DFT results

We ran r²SCAN on the (001) facet of tetragonal intermetallic Ti2Ag in I4/mmm, #139 (slab thickness = 5.9 Å) (remark: doubtful: it includes the strain energy of another functional's geometry) and found that its surface energy is 2.90 J/m².

We ran LAK on the (110) facet of tetragonal lead tin telluride PbSnTe2 in P4/mmm, #123 (slab thickness = 12.7 Å) (remark: doubtful: it includes the strain energy of another functional's geometry) and found that its surface energy is 0.12 J/m².

We ran MACE-MPA-0 (machine-learned potential) on the (10-10) facet of wurtzite InSb (slab thickness = 12.1 Å) and found that its surface energy is 0.37 J/m².

We ran PBEsol on the (100) facet of tetragonal vanadium niobium oxide VNbO4 in I-4m2, #119 (slab thickness = 5.8 Å) and found that its surface energy is 0.81 J/m².

When the (001) facet of monoclinic ordered Sn0.5Ge0.5O2 in P2_1/c, #14 (slab thickness = 7.4 Å) is calculated with SevenNet-0 (machine-learned potential), the surface energy is 1.16 J/m².

When the (100) facet of D023 Al3Hf (slab thickness = 4.0 Å) is calculated with MACE-MPA-0 (machine-learned potential), the surface energy is 1.58 J/m².

When the (11-20) facet of wurtzite HgSe in P6_3mc, #186 (slab thickness = 8.9 Å) is calculated with SCAN (remark: doubtful: it includes the strain energy of another functional's geometry), the surface energy is 0.12 J/m².

We ran PBE on the (010) facet of monoclinic Hf4CN3 in C2/m, #12 (slab thickness = 4.8 Å) and found that its surface energy is 3.10 J/m².

We ran EAM (force field) on the (11-20) surface of W6Mo in R-3 (6.0 Å film) and found that its surface energy is 3.00 J/m².

When the (010) facet of monoclinic rhodium silicide RhSi in P2_1/c, #14 (slab thickness = 9.2 Å) is calculated with PBE, the surface energy is 1.71 J/m².

When the (001) facet of monoclinic intermetallic PtNi2 in P2/m, #10 (slab thickness = 6.3 Å) is calculated with PBEsol, the surface energy is 1.80 J/m².

We ran PBE on the (11-20) facet of rhombohedral InB3P2Sb2 in R3m, #160 (slab thickness = 7.4 Å) and found that its surface energy is 0.55 J/m².

We ran PBE on the (010) facet of orthorhombic tantalum oxide Ta2O5 in Cmmm, #65 (slab thickness = 6.5 Å) (remark: doubtful: it includes the strain energy of another functional's geometry) and found that its surface energy is 0.64 J/m².

When the (010) facet of orthorhombic manganese cobalt phosphide MnCoP in Pnma, #62 (slab thickness = 6.9 Å) is calculated with SevenNet-l3i5 (machine-learned potential), the surface energy is 2.02 J/m².

When the (010) facet of orthorhombic ordered LuAl0.5Ga0.5B4 in Amm2, #38 (slab thickness = 9.2 Å) is calculated with PBEsol, the surface energy is 2.97 J/m².

We ran SevenNet-l3i5 (machine-learned potential) on the (010) facet of orthorhombic cobalt gold silicide CoAuSi2 in Pmn2_1, #31 (slab thickness = 5.5 Å) and found that its surface energy is 0.84 J/m².

When the (110) facet of rocksalt ScP (slab thickness = 3.7 Å) is calculated with PBEsol, the surface energy is 1.47 J/m².

We ran LDA on the (111) facet of L12 FeNi3 (slab thickness = 6.0 Å) (remark: doubtful: it includes the strain energy of another functional's geometry) and found that its surface energy is 2.99 J/m².

We ran PBEsol on the (001) facet of CaC2-type BaO2 (slab thickness = 6.9 Å) and found that its surface energy is 0.29 J/m².

When the (110) facet of orthorhombic intermetallic Fe2CoNi in Pmmm, #47 (slab thickness = 8.2 Å) is calculated with MACE-MPA-0 (machine-learned potential), the surface energy is 2.10 J/m².

We ran r2SCAN+D3(BJ)-ATM on the (100) facet of monoclinic intermetallic Ta5Nb in P2/m, #10 (slab thickness = 5.7 Å) and found that its surface energy is 3.16 J/m².

When the (010) facet of monoclinic BiSb3Se3Te3 in Cm, #8 (slab thickness = 6.3 Å) is calculated with PBE+D3(BJ) (remark: doubtful: it includes the strain energy of another functional's geometry), the surface energy is 0.67 J/m².

When the (10-10) facet of hexagonal intermetallic MoAl5 in P6_322, #182 (slab thickness = 12.8 Å) is calculated with PBEsol (remark: doubtful: it includes the strain energy of another functional's geometry), the surface energy is 2.10 J/m².

We ran PBE on the (001) surface of rock-salt ZrN in Fm-3m (13.7 Å film) (remark: doubtful: it includes the strain energy of another functional's geometry) and found that its surface energy is 1.30 J/m².

When the (10-11) facet of rhombohedral intermetallic Ag4Al in R-3m, #166 (slab thickness = 10.0 Å) is calculated with PBEsol, the surface energy is 1.06 J/m².

In the lab, the (001) surface of MgO (Fm-3m) shows a surface energy of 1.15 J/m² ((001) face, extrapolated to 0 K). When the (001) facet of magnesium oxide MgO (slab thickness = 16.8 Å) is calculated with r²SCAN (remark: doubtful: it includes the strain energy of another functional's geometry), the surface energy is 1.12 J/m².

We ran PBE on the (110) facet of tetragonal sodium lanthanum sulfide NaLaS2 in I4_1/amd, #141 (slab thickness = 4.1 Å) (remark: doubtful: it includes the strain energy of another functional's geometry) and found that its surface energy is 0.65 J/m².

When the (110) surface of HfTiSi4 in F222 (6.3 Å film) is calculated with PBE (remark: doubtful: it includes the strain energy of another functional's geometry), the surface energy is 2.10 J/m².

We ran PET-OMat-S (machine-learned potential) on the (010) surface of FeB-type TiSi in Pnma (3.6 Å film) and found that its surface energy is 1.90 J/m².

When the (10-10) facet of trigonal chromium nickel antimonide Cr3NiSb4 in P-3m1, #164 (slab thickness = 6.8 Å) is calculated with MACE-MPA-0 (machine-learned potential), the surface energy is 0.81 J/m².

When ZrO2 (monoclinic, P21/c) is measured, the mean surface energy is 1.9 J/m² (surface enthalpy, derived from experimental data). We ran LDA on the (100) facet of rutile-type ZrO2 in P4_2/mnm, #136 (slab thickness = 12.3 Å) (remark: doubtful: it includes the strain energy of another functional's geometry) and found that its surface energy is 1.40 J/m².

We ran r²SCAN on the (110) surface of ZnO in F-43m (8.0 Å film) and found that its surface energy is 1.16 J/m².